With LAK with a full core hole on r2SCAN geometries, we obtain for an O atom (neighbours Ga at 1.88 Å (which has 4 O), Zn at 2.14 Å (4 O), In at 2.14 Å (5 O), In at 2.18 Å (6 O); 2.6 Å from the defect) at an O vacancy (charge 0; the missing O was bonded to 2 In and 2 Zn; nearest metals Zn at 1.4 Å, Zn at 1.5 Å, In at 2.4 Å, In at 2.6 Å and Zn at 3.6 Å) in amorphous In-Ga-Zn-O (In:Ga:Zn = 3:1:1) (convolved with a 1 eV broadening function, energies calibrated on the observed peak of ZnO) (remark: not checked against measurements; a learned potential made the glass) an O K-edge absorption cross section at the 1st of 2 peaks of 1.17 Mb and a σ_abs at O K-edge peak 2 of 2 of 0.78 Mb.
Calculations on an O atom (neighbours Ga at 1.82 Å (which has 4 O), Ga at 1.86 Å (4 O), In at 2.23 Å (6 O)) in amorphous In-Ga oxide (In:Ga = 1:5) (defect-free, quenched sample 3, 1 eV broadening, energy scale calibrated to ZnO's measured peak) with r2SCAN with a full core hole (remark: not checked against measurements; a learned potential made the glass) yield an O K-edge absorption cross section at the 1st of 3 peaks of 1.23 Mb, a σ_abs at O K-edge peak 2 of 3 of 0.99 Mb and an O K-edge NEXAFS cross section at the 3rd of 3 maxima of 0.74 Mb.
With r2SCAN with a full core hole, we obtain for an O atom (neighbours Zn at 2.06 Å (which has 4 O), Zn at 2.13 Å (5 O), In at 2.14 Å (5 O), In at 2.16 Å (6 O)) in amorphous In-Ga-Zn-O (In:Ga:Zn = 2:1:3) (sample 4, generated by quenching, no defect introduced, smeared by 1 eV, energy axis anchored to the peak position measured for ZnO) (remark: not checked against measurements; a learned potential made the glass) an O K-edge absorption cross section at the 1st of 3 peaks of 0.98 Mb, a σ_abs at O K-edge peak 2 of 3 of 0.66 Mb and an O K-edge NEXAFS cross section at the 3rd of 3 maxima of 0.48 Mb.
With LAK with a full core hole on r2SCAN geometries, we obtain for an O atom (neighbours Ga at 1.86 Å (which has 4 O), Zn at 1.99 Å (4 O), Zn at 2.00 Å (4 O), Zn at 2.09 Å (4 O)) in amorphous Ga-Zn-O with Ga:Zn = 2:1 (sample 1, generated by quenching, no defect introduced, smeared by 1 eV, energy axis anchored to the peak position measured for ZnO) (remark: not checked against measurements; a learned potential made the glass) an O K-edge absorption cross section at the 1st of 3 peaks of 1.29 Mb, a σ_abs at O K-edge peak 2 of 3 of 0.95 Mb and an O K-edge NEXAFS cross section at the 3rd of 3 maxima of 0.35 Mb.
With LAK with a full core hole on r2SCAN geometries, we obtain for an O atom (neighbours In at 2.05 Å (which has 5 O), In at 2.07 Å (6 O), In at 2.08 Å (5 O)) in amorphous In-Ga-Zn-O (In:Ga:Zn = 5:1:6) (sample 5, generated by quenching, no defect introduced, smeared by 1 eV, energy axis anchored to the peak position measured for ZnO) (remark: not checked against measurements; a learned potential made the glass) an O K-edge absorption cross section at the 1st of 3 peaks of 0.79 Mb, a σ_abs at O K-edge peak 2 of 3 of 0.63 Mb and an O K-edge NEXAFS cross section at the 3rd of 3 maxima of 0.65 Mb.
Calculations on an O atom (of a hydroxyl; neighbours Zn at 1.92 Å (which has 4 O), Zn at 2.02 Å (4 O), In at 2.34 Å (6 O); H at 1.031 Å; 1.03 Å from the defect) at interstitial H (charge +1; as a hydroxyl; nearest metals Zn at 2.3 Å, Zn at 2.4 Å, Zn at 2.5 Å, In at 2.6 Å and Zn at 2.7 Å) in amorphous In-Zn-O with In:Zn = 1:2 (convolved with a 1 eV broadening function, energies calibrated on the observed peak of ZnO) with r2SCAN with half a core hole (remark: not checked against measurements; a learned potential made the glass; includes a lasting rearrangement of the glass) yield an O K-edge absorption cross section at the 1st of 2 peaks of 0.91 Mb and a σ_abs at O K-edge peak 2 of 2 of 1.38 Mb.
With r2SCAN with half a core hole, we obtain for an O atom (neighbours Ga at 1.93 Å (which has 4 O), Zn at 1.97 Å (4 O), Zn at 1.99 Å (3 O), In at 2.16 Å (5 O); 2.54 Å from the defect) at an O vacancy (charge +2; the missing O was bonded to 1 Ga and 3 Zn; nearest metals Zn at 2.0 Å, Zn at 2.5 Å, Zn at 2.8 Å, Zn at 2.8 Å and Ga at 3.0 Å) in amorphous In-Ga-Zn oxide (In:Ga:Zn = 1:3:6) (1 eV broadening, energy scale calibrated to ZnO's measured peak) (remark: not checked against measurements; a learned potential made the glass; includes a lasting rearrangement of the glass) an O K-edge absorption cross section at the 1st of 2 peaks of 1.39 Mb and a σ_abs at O K-edge peak 2 of 2 of 0.50 Mb.
Calculations on an O atom (neighbours Ga at 1.81 Å (which has 4 O), Zn at 1.95 Å (4 O), In at 2.11 Å (5 O)) in amorphous In-Ga-Zn-O (In:Ga:Zn = 1:3:2) (sample 7, generated by quenching, no defect introduced, smeared by 1 eV, energy axis anchored to the peak position measured for ZnO) with r2SCAN with a full core hole (remark: not checked against measurements; a learned potential made the glass) yield an O K-edge absorption cross section at the 1st of 4 peaks of 1.11 Mb, a σ_abs at O K-edge peak 2 of 4 of 0.68 Mb, an O K-edge NEXAFS cross section at the 3rd of 4 maxima of 0.63 Mb and a maximum cross-section of the 4th of 4 peaks in the O K-edge absorption spectrum of 0.37 Mb.